DFT results

Q: What does DFT (r2SCAN) give for Zn$_{23}$Ho$_{6}$ (Fm$\bar{3}$m)?
A: The E$_{f}$ is -0.36 eV/atom.

Q: What does DFT (r2SCAN) give for AlCuNd (P$\bar{6}$2m)?
A: The CIE 1976 lightness is 79, the a* is -1, the b* value is 2 and the C* value in CIELAB color space is 2.

Task: estimate the r²SCAN+rVV10 result for K$_{2}$TeI$_{4}$Cl$_{2}$ (C2/m).
Answer: mean net atomic charge of K from Bader analysis 0.87 e, mean net atomic charge of Te from Bader analysis 1.22 e, mean net atomic charge of I from Bader analysis -0.43 e and mean net atomic charge of Cl from Bader analysis -0.62 e

Q: What does DFT (r2SCAN) give for HfCe$_{3}$Li$_{3}$S$_{8}$ (R$\bar{3}$m)?
A: The ⟨V$_{Bader}$⟩(Li) is 4.0 Å³, the ⟨V$_{Bader}$⟩(Ce) is 20.3 Å³, the ⟨V$_{Bader}$⟩(Hf) is 12.3 Å³ and the ⟨V$_{Bader}$⟩(S) is 32.3 Å³.

Task: estimate the DFT (r2SCAN) result for Al$_{3}$Rh$_{2}$Y (P6/mmm).
Answer: DOS at E$_{F}$ 0.57 per eV per atom

Task: estimate the DFT (r2SCAN) result for Ag$_{4}$RuLa$_{5}$ (P4/mmm).
Answer: average spin moment per Ru atom including induced moments 0.41 μB

Q: What does r²SCAN+U+rVV10 give for PdMnRb$_{2}$Br$_{6}$ (Fm$\bar{3}$m)?
A: The spin splitting between the valence band edges is 0.35 eV and the opposite-spin conduction band edge above the CBM is 3.21 eV.

Q: What does DFT (r2SCAN) give for In$_{4}$GeS$_{4}$ (Pa$\bar{3}$)?
A: The bulk modulus K is 33 GPa.

Q: What does DFT (r2SCAN) give for GaAg$_{2}$Mg$_{2}$ (C2/m)?
A: The elastic constant C$_{11}$ is 136 GPa, the elastic constant C$_{12}$ is 36.8 GPa, the elastic constant C$_{13}$ is 54.4 GPa, the elastic constant C$_{22}$ is 106 GPa, the elastic constant C$_{23}$ is 42.1 GPa and the elastic constant C$_{33}$ is 133 GPa.

Q: What does DFT (r2SCAN) give for AlAuPdZr (P6$_{3}$mc)?
A: The spectral reflectance R(λ) at 450 nm is 52 %, the spectral reflectance R(λ) at 550 nm is 47 %, the spectral reflectance R(λ) at 633 nm is 42 % and the spectral reflectance R(λ) at 650 nm is 41 %.

Task: estimate the r²SCAN+rVV10 result for InFeO (P4/mmm).
Answer: main component V$_{zz}$ of the EFG tensor at O -4.02 ×10²¹ V/m², (V$_{xx}$ − V$_{yy}$)/V$_{zz}$ at the O site 0.09, O quadrupolar coupling magnitude 2.49 MHz and highest nuclear quadrupole resonance frequency of oxygen 0.745 MHz

Q: What does DFT (r2SCAN) give for CrErB$_{4}$ (Pbam)?
A: The ⟨V$_{Bader}$⟩(Er) is 12.8 Å³, the ⟨V$_{Bader}$⟩(Cr) is 9.3 Å³ and the ⟨V$_{Bader}$⟩(B) is 8.9 Å³.

Task: estimate the DFT (r2SCAN) result for Sr2Pd6Sb (C2/m).
Answer: bulk modulus K 97 GPa

Task: estimate the r²SCAN+rVV10 result for BiTlCs$_{2}$Cl$_{6}$ (P2$_{1}$/c).
Answer: main component V$_{zz}$ of the EFG tensor at Bi 1.70 ×10²¹ V/m², (V$_{xx}$ − V$_{yy}$)/V$_{zz}$ at the Bi site 0.38, Bi quadrupolar coupling magnitude 17.4 MHz and highest nuclear quadrupole resonance frequency of bismuth 2.86 MHz

Task: estimate the DFT (r2SCAN) result for CuNiHfMg (F$\bar{4}$3m).
Answer: Hf 5d contribution to N(E$_{F}$) in states per eV per Hf atom 1.19, Ni 3d contribution to N(E$_{F}$) in states per eV per Ni atom 0.55 and Cu 3d contribution to N(E$_{F}$) in states per eV per Cu atom 0.16

Q: What does DFT (r2SCAN) give for Ta4Ge2C (Pbam)?
A: The E$_{f}$ is -0.45 eV/atom.

Q: What does DFT (r2SCAN) give for Ca3Al5 (Cmcm)?
A: The interband contribution to ε$_{2}$ at 3 eV is 14 and the interband contribution to ε$_{2}$ at 5 eV is 3.9.

Task: estimate the r²SCAN+U result for SnMn$_{3}$O$_{8}$ (R$\bar{3}$m).
Answer: E$_{f}$ -1.73 eV/atom

Task: estimate the r²SCAN+rVV10 result for CaBaN (R3m).
Answer: spectral reflectance R(λ) at 450 nm 28 %, spectral reflectance R(λ) at 550 nm 25 %, spectral reflectance R(λ) at 633 nm 22 % and spectral reflectance R(λ) at 650 nm 20 %

Q: What does r²SCAN+rVV10 give for C$_{8}$H$_{2}$Br$_{4}$S$_{2}$ (C2/c)?
A: The electron effective mass along the c axis is 0.60 mₑ, the electron effective mass along [010] is 7.7 mₑ and the effective mass of electrons normal to the (100) plane is 48 mₑ.

Q: What does DFT (r2SCAN) give for WCaON$_{2}$ (Pmc2$_{1}$)?
A: The energy above the convex hull is 0.0 meV atom⁻¹, the cohesion energy is 6.06 eV/atom, the ρ$_{calc}$ is 6.93 g/cm³ and the spin-orbit-corrected formation energy per atom is -1.558 eV/atom.

Q: What does DFT (r2SCAN) give for PdY$_{2}$O$_{4}$ (Pbca)?
A: The ⟨V$_{Bader}$⟩(Y) is 12.3 Å³, the ⟨V$_{Bader}$⟩(Pd) is 16.9 Å³ and the ⟨V$_{Bader}$⟩(O) is 12.6 Å³.

Task: estimate the r²SCAN+rVV10 result for Ba8AgBi5 (I-4).
Answer: volume 42.2 Å³ per atom

Task: estimate the DFT (r2SCAN) result for Zn$_{2}$RhY (Cmcm).
Answer: main component V$_{zz}$ of the EFG tensor at Y 5.09 ×10²¹ V/m², (V$_{xx}$ − V$_{yy}$)/V$_{zz}$ at the Y site 0.87, main component V$_{zz}$ of the EFG tensor at Rh 8.70 ×10²¹ V/m², (V$_{xx}$ − V$_{yy}$)/V$_{zz}$ at the Rh site 0.20, main component V$_{zz}$ of the EFG tensor at Zn 2.06 ×10²¹ V/m² and (V$_{xx}$ − V$_{yy}$)/V$_{zz}$ at the Zn site 0.67